DFT results

When ordered Sr$_{0.5}$Ca$_{0.5}$SO$_4$ in Pmmn, #59 is calculated with DFT-HSE06, the calculated band gap E$_g$ is 7.8 eV. We ran DFT-HSE06 on Ca$_{27}$Po$_2$S$_{25}$ in Immm, #71 and found that its calculated band gap E$_g$ is 2.6 eV. We ran DFT-HSE06 on Y2AlIrMo2O12 in P21 and found that its calculated band gap E$_g$ is 1.8 eV. We ran r2SCAN+U on CuScTi11O24 in P-1 and found that its calculated band gap E$_g$ is 0.6 eV. When Tl$_2$CaS$_4$ in R$\bar{3}$m, #166 is calculated with HSE06+D3, the calculated band gap E$_g$ is 0.8 eV. We ran r2SCANh on Mg$_7$Be$_8$InS$_{16}$ in P$\bar{4}$, #81 and found that its calculated band gap E$_g$ is 1.3 eV. When ordered CoSb$_{2.25}$As$_{0.75}$ in R$\bar{3}$, #148 is calculated with DFT-HSE06, the calculated band gap E$_g$ is 0.7 eV. When CsAl$_7$O$_2$N$_6$ in I$\bar{4}$m2, #119 is calculated with DFT-HSE06, the calculated band gap E$_g$ is 3.9 eV. When Ca6Cu6BiSbP4 in Amm2 is calculated with r2SCANh, the calculated band gap E$_g$ is 0.0 eV. When Ca$_3$GeSe$_2$S$_2$ in P3$_1$, #144 is calculated with G0W0 with spin-orbit coupling, the calculated band gap E$_g$ is 1.9 eV. We ran DFT-HSE06 on SiOS in C2 and found that its calculated band gap E$_g$ is 5.1 eV. We ran DFT-HSE06 on Na2CaSiO4 in P213 and found that its calculated band gap E$_g$ is 5.1 eV. We ran r2SCAN+rVV10 on RbBa$_3$Si$_4$ in Pmmn, #59 and found that its calculated band gap E$_g$ is 0.0 eV. We ran DFT-HSE06 on GdHf$_6$NbO$_{16}$ in P1, #1 and found that its calculated band gap E$_g$ is 4.8 eV. We ran DFT-HSE06 on AlHI$_2$ in P2$_1$, #4 and found that its calculated band gap E$_g$ is 3.7 eV. We ran DFT-HSE06 on HfRe$_2$N$_6$ in C2/m, #12 and found that its calculated band gap E$_g$ is 1.3 eV.